{"formula": "C4H8Cd3N6O10S2", "sg": "P21/c", "xc": "r2SCAN+rVV10", "⟨q_Bader⟩(Cd) [e]": 1.38, "⟨q_Bader⟩(C) [e]": 1.10, "⟨q_Bader⟩(O) [e]": -1.38, "⟨q_Bader⟩(N) [e]": -1.00, "⟨q_Bader⟩(H) [e]": 0.39, "⟨q_Bader⟩(S) [e]": 4.06}
{"formula": "CuIr3Ti4", "sg": "Fmmm", "xc": "DFT (r2SCAN)", "44 component of the elastic stiffness tensor in Voigt notation [GPa]": 92.0, "55 component of the elastic stiffness tensor in Voigt notation [GPa]": 77.2, "66 component of the elastic stiffness tensor in Voigt notation [GPa]": 101}
{"formula": "LiPaTiO5", "sg": "C2/c", "xc": "hybrid DFT (HSE06)", "calculated smallest direct gap [eV]": 5.15, "calculated E_g^SOC [eV]": 4.85, "calculated lowest direct energy gap with spin–orbit effects [eV]": 4.85}
{"formula": "δ-TaN", "sg": "Fm-3m", "xc": "DFT (r2SCAN)", "volume-normalised absorption cross-section of a small spherical particle in water over 400–700 nm [μm²/μm³]": 6.1, "volume-normalised absorption cross-section of a small spherical particle in water over 700–1350 nm [μm²/μm³]": 0.42}
{"formula": "CdNaRb2F6", "sg": "Fm-3m", "xc": "DFT (r2SCAN)", "free-carrier plasma frequency [eV]": 0.72, "v_F,rms [×10⁵ m/s]": 0.67, "product of resistivity and mean free path [×10⁻¹⁶ Ω m²]": 77.5, "current spin polarisation P [%]": -100}
{"formula": "RhPt6Au", "sg": "C2/m", "xc": "DFT (r2SCAN)", "ΔE_f [eV atom⁻¹]": 0.0}
{"formula": "V2NbAg2S6", "sg": "P-1", "xc": "DFT (r2SCAN)", "electron effective mass [m0]": 2.50}
{"formula": "CeTe2", "sg": "P4/nmm", "xc": "r2SCAN+rVV10", "ΔE_f [eV atom⁻¹]": -1.5}
{"formula": "AlRh4Fe2Mg", "sg": "P4/mmm", "xc": "DFT (r2SCAN)", "unscreened free-electron (Drude) plasma energy [eV]": 4.02, "solar absorptance at zero transmittance [%]": 43, "T_lum (film thickness 10 nm) [%]": 15, "average imaginary part of the interband relative permittivity (800–2500 nm)": 20}
{"formula": "Ga2Ti6N", "sg": "I4/mmm", "xc": "DFT (r2SCAN)", "volume per atom [Å^3/atom]": 15}
{"formula": "Nb2MoFe", "sg": "P4/mmm", "xc": "DFT (r2SCAN)", "net magnetization [T]": 0.24, "spin polarization at E_F [%]": 18}
{"formula": "Pd2RuSc3Ge3", "sg": "Amm2", "xc": "DFT (r2SCAN)", "Ge 4s orbital occupancy per atom": 1.4, "band center ε_4s − E_F of occupied Ge states [eV]": -9.16, "Ge 4p orbital occupancy per atom": 3.2, "band center ε_4p − E_F of occupied Ge states [eV]": -3.08}
{"formula": "Ga2PdRhLa", "sg": "I-4m2", "xc": "DFT (r2SCAN)", "⟨q_Bader⟩(La) [e]": 1.57, "⟨q_Bader⟩(Rh) [e]": -0.80, "⟨q_Bader⟩(Pd) [e]": -0.75, "⟨q_Bader⟩(Ga) [e]": -0.01}
{"formula": "Nb2Sr2O7", "sg": "Cmcm", "xc": "DFT (r2SCAN)", "bulk modulus [GPa]": 131}
{"formula": "Sn2OF5", "sg": "C2/m", "xc": "DFT (r2SCAN)", "electron effective mass m_n* (density of states) [m0]": 0.50, "effective density of states in the conduction band at 300 K [cm^-3]": 9e+18, "energy offset of the second conduction band from the first [eV]": 2.25, "hole effective mass m_h* [m0]": 2.5, "hole DOS effective mass [m0]": 5.6, "300 K effective density of valence-band states N_V [cm^-3]": 3.3e+20}
{"formula": "VBSe3", "sg": "R-3", "xc": "r2SCAN+rVV10", "maximum ρλ over the transport axes [×10⁻¹⁶ Ω m²]": 43.7, "current spin polarisation P [%]": 47}
{"formula": "Ga2TeSeS", "sg": "Cc", "xc": "r2SCAN+rVV10", "ΔE_f [eV atom⁻¹]": -0.6}
{"formula": "LiB", "sg": "P63/mmc", "xc": "DFT (r2SCAN)", "real part of the dielectric function at 633 nm": -11, "ε_2 at 633 nm": 7.1}
{"formula": "CeFe2H6", "sg": "P6/mmm", "xc": "DFT (r2SCAN)", "Ce 5d orbital occupancy per atom": 2.0, "band center ε_5d − E_F of occupied Ce states [eV]": -4.47, "Ce 4f orbital occupancy per atom": 1.2, "band center ε_4f − E_F of occupied Ce states [eV]": -0.61, "Fe 3d orbital occupancy per atom": 6.8, "band center ε_3d − E_F of occupied Fe states [eV]": -3.30}
{"formula": "Al2AgBa", "sg": "R-3m", "xc": "DFT (r2SCAN)", "volume per atom [Å^3/atom]": 27}
{"formula": "Sn2Ni4Sm", "sg": "I4/mcm", "xc": "DFT (r2SCAN)", "average Bader volume of Sm [Å^3]": 19.3, "average Bader volume of Ni [Å^3]": 13.7, "average Bader volume of Sn [Å^3]": 19.8}
{"formula": "SnAl2SrS6", "sg": "C2/c", "xc": "r2SCAN+rVV10 shifted to the HSE06 gap", "n_∞": 2.42, "electronic dielectric constant": 5.84, "n at 589 nm": 2.66, "Δn(λ → ∞)": 0.097, "birefringence at a wavelength of 589 nm": 0.250, "photon energy hν at the 1 per micron onset of direct absorption [eV]": 1.88}
{"formula": "UCs2I5Br", "sg": "Cm", "xc": "r2SCAN+U", "bromine electric field gradient (V_zz) [×10²¹ V/m²]": 6.32, "asymmetry parameter of the electric field gradient at Br": 0.19, "modulus of the bromine nuclear quadrupole coupling e²Qq/h [MHz]": 47.2, "highest NQR transition frequency for Br [MHz]": 23.7}
{"formula": "AgBa2Ge", "sg": "P21/m", "xc": "DFT (r2SCAN)", "minimum silver–germanium bond distance d_min [Å]": 2.80, "minimum barium–silver bond distance d_min [Å]": 3.29}
{"formula": "YTeSe", "sg": "Immm", "xc": "hybrid DFT (HSE06)", "calculated VBM–CBM gap [eV]": 0.0}
{"formula": "SnCu2NaF8", "sg": "Cmmm", "xc": "DFT (r2SCAN)", "minimum tin–fluorine bond distance d_min [Å]": 1.96, "minimum copper–fluorine bond distance d_min [Å]": 1.98, "minimum sodium–fluorine bond distance d_min [Å]": 2.13}
{"formula": "RbEuSb", "sg": "P4/nmm", "xc": "r2SCAN + spin-orbit coupling", "total spin magnetisation (μ₀M_spin) [T]": 0.63}
{"formula": "NdPt4In", "sg": "F-43m", "xc": "DFT (r2SCAN)", "free-carrier plasma frequency [eV]": 3.49, "v_F,rms [×10⁵ m/s]": 4.00, "product of resistivity and mean free path [×10⁻¹⁶ Ω m²]": 17.0}
{"formula": "PtIr3Zr2Si4", "sg": "P-4m2", "xc": "DFT (r2SCAN)", "free-carrier plasma frequency [eV]": 3.86, "v_F,rms [×10⁵ m/s]": 5.72, "product of resistivity and mean free path [×10⁻¹⁶ Ω m²]": 19.2, "minimum plasma energy ħω_p [eV]": 3.22, "plasma frequency along the direction where it is highest [eV]": 4.15, "product of resistivity and electron mean free path along the most favourable axis [×10⁻¹⁶ Ω m²]": 16.7}
{"formula": "La5SbS4", "sg": "Immm", "xc": "r2SCAN+rVV10", "unscreened free-electron (Drude) plasma energy [eV]": 4.39, "lowest principal unscreened plasma frequency [eV]": 3.54, "lowest plasmon energy ħω_pl [eV]": 11.45, "solar absorptance at zero transmittance [%]": 50, "T_lum (film thickness 10 nm) [%]": 68, "spectral extent of optical hyperbolicity [eV]": 0.00}
{"formula": "Zn3MnHf4", "sg": "P4/mmm", "xc": "DFT (r2SCAN)", "11 component of the elastic stiffness tensor in Voigt notation [GPa]": 212, "12 component of the elastic stiffness tensor in Voigt notation [GPa]": 98.9, "13 component of the elastic stiffness tensor in Voigt notation [GPa]": 107, "33 component of the elastic stiffness tensor in Voigt notation [GPa]": 171, "44 component of the elastic stiffness tensor in Voigt notation [GPa]": 83.3, "66 component of the elastic stiffness tensor in Voigt notation [GPa]": 86.8}
{"formula": "BaSr2Cd4", "sg": "Immm", "xc": "DFT (r2SCAN)", "CIELAB lightness L*": 84, "CIELAB a*": -3, "b* value": 10, "metric chroma C*_ab": 10}